Simulation summary

At the B2GP-PLYP-D3(BJ)//ωB97X-D3(BJ) level, the gas-phase ion-pair dissociation e⁻ + SiFClBr → SiFBr⁺ + Cl⁻ + e⁻ (remark: not checked against measurements) shows a thermochemical reaction threshold ΔE(0 K) of 9.01 eV. According to r2SCAN meta-GGA, ZrCo2Si2 (I4/mmm) (remark: not checked against measurements) has a dimensionless electron–phonon coupling λel-ph of 0.213, a λtr along the a axis of 0.239, a λtr along the c axis of 0.222 and a logarithmic average phonon frequency ω_log of 25.1 meV. At the r2SCAN meta-GGA level, Al solute atom at the [001] symmetric tilt Σ5 (310) grain boundary in face-centred cubic Rh (solute swapped for a Rh atom 0.6 Å from the plane of the boundary, one per 0.91 nm² of boundary area) (remark: this method missed its lab check) shows a segregation energy relative to a substitutional site in bulk Rh (negative = favorable segregation) of -0.03 eV. At the transition-state theory on optB88-vdW//r2SCAN+rVV10 level, MoCl5 adsorbed on a full inhibitor layer of diethyl disulfide (bound by Et2S2 → 2 C2H5S*; 2.7 per nm²), less one molecule per cell, on clean tungsten (110) surface (A = 1.48 nm² per cell) (remark: not checked against measurements; the inhibitors move aside, over an unknown barrier; with estimated vibrations) shows an activation energy of non-dissociative desorption at 400 °C (Arrhenius) of 6.07 eV, a base-10 logarithm of the rate constant for desorption of the intact molecule in s⁻¹ at 250 °C of -39.9, a base-10 logarithm of the rate constant for desorption of the intact molecule in s⁻¹ at 400 °C of -26.8 and a base-10 logarithm of the rate constant for desorption of the intact molecule in s⁻¹ at 550 °C of -18.5. At the PBEsol ΔSCF on HSE06 geometries level, a Si atom (bonded to 3 Si at 2.36 to 2.38 Å and 1 Ge at 2.43 Å; 5.6 Å from the defect's centre; 1.8 Å into the Si0.75Ge0.25 from the Si0.75Ge0.25/SiO2 interface at the channel's upper face) at interstitial H (charge -1; 1.4 Å into the amorphous SiO2 from the Si0.75Ge0.25/SiO2 interface at the channel's upper face) in a stack of HfO2/SiO2 on s-Si0.75Ge0.25(001) (pseudomorphic to Si) (remark: atoms' shifts narrowly missed their lab check; one small model of the interface; the alloy is an ordered stand-in; the frozen core made Si's shifts 12% too large in test molecules) shows a Si 2p CLS vs. the same atom with the defect absent of -0.23 eV, a contribution of initial-state effects to the silicon 2p XPS shift compared with the same atom without the defect of -0.23 eV and a contribution of final-state screening to the silicon 2p XPS shift compared with the same atom without the defect of 0.00 eV. According to ωB97M-V/C-PCM//B3LYP-D4, aqueous-phase Zr–N bond scission by F⁻ in the model cluster ZrF3-NHZr(OH)3 for the oxidised surface of zirconium nitride (3 additional explicit H₂O, etchant at 1 mol L⁻¹, path starting with binding of the new group at the metal center) (remark: this method missed its lab check; includes the metal's uptake of water; the metal may hold too few waters; forms with a further bridge, which can be much lower, were left out) has a ΔG(separated reactants → reactant complex) at 25 °C of -183.5 kJ/mol, a ΔG of TS1 for Zr-F bond formation at 25 °C with respect to the separate reactants of -177.6 kJ/mol, a ΔG(INT) relative to isolated reactants (bond unbroken, new metal-bound group other than H₂O, T = 25 °C) of -272.4 kJ/mol, a ΔG‡(TS2) with respect to the separated reactants for Zr–N bond scission at 25 °C of -168.7 kJ/mol and a Gibbs energy ΔG of the post-reactive complex relative to the reactants at infinite separation (25 °C) of -275.0 kJ/mol. According to detailed balance with unit sticking on r2SCAN+rVV10//rev-vdW-DF2, c-C(CH2CH3)CH2CH2CHCHCH/Mo(111) (remark: the same calculation in rev-vdW-DF2 missed its lab check on binding energies) has a common logarithm of the desorption rate coefficient k_des in s⁻¹ at 200 °C of -12.6, a common logarithm of the desorption rate coefficient k_des in s⁻¹ at 300 °C of -7.2 and a common logarithm of the desorption rate coefficient k_des in s⁻¹ at 400 °C of -3.4. At the HSE06 on r2SCAN+rVV10 geometries level, polar o-Hf0.5Zr0.5O2 with 6.25% of the cations replaced by Sc and 1.56% of the O sites left vacant as compensation (in-plane lattice fixed to the polar phase's (111) plane at -2% biaxial strain, most stable orientation of this phase, one Hf15Zr15Sc2O63 special quasirandom structure) (remark: not checked against measurements) shows an energy relative to the polar o-phase (Pca2_1) film of -1.1 meV per formula unit. According to ωB97M-V//ωB97X-D3(BJ), the gas-phase dissociative electron attachment e⁻ + SOF4 → SF4⁻ + O (remark: not checked against measurements) has a thermochemical reaction threshold ΔE(0 K) of 2.10 eV. At the transition-state theory on optB88-vdW//r2SCAN+rVV10 level, the reaction Ru(tmm)(CO)3 → Ru(tmm)(CO)2* + CO (Ru(tmm)(CO)3 = tricarbonyl(trimethylenemethane)ruthenium) at a full inhibitor layer of trimethoxy(propyl)silane (bound by Si(nPr)(OMe)3 + H* → SiC5H13O2* + CH4O; 1.8 per nm²) on O-covered TiN(111) (1 ML O in the sites the next N layer would occupy), 1/3 of the O carrying H (surface cell area 1.62 nm², p = 10 Pa) (remark: not checked against measurements; from a constrained structure, not a true saddle; with estimated vibrations) shows a log10[k(250 °C)/s⁻¹] for the adsorbed precursor state reacting of -6.5. At the ωB97M-V//r2SCAN+rVV10 level, the reaction Si-H* + SiH3(NSi2H6) → Si-NSi2H6* + SiH4 on H-passivated Si(100)-2×1 with each dimer atom bonded to one H (A = 1.18 nm² per cell) (remark: r2SCAN+rVV10 missed its lab check on barriers; the saddle covers only part of the step) shows an activation energy Ea referenced to the adsorbed state of 1.74 eV and a ΔETS (vs. separated reactants) of 1.16 eV. According to r2SCAN+rVV10, the reaction Al-O + HF → Al-F + H-O of one molecule with one Al-O bond in amorphous-phase Al2O3 (attack on the Al of an AlO5 unit at one 1.85 Å bond chosen for a low saddle point, leaving O shared by 3 Al at 92° and 145° to that bond) (remark: a learned potential made the glass; the attacked bond doesn't fully break) has a calculated electronic gap of the cell at k = 0 in the transition state (TS) of 4.52 eV and a calculated Eg(Γ) of the product cell of 4.47 eV.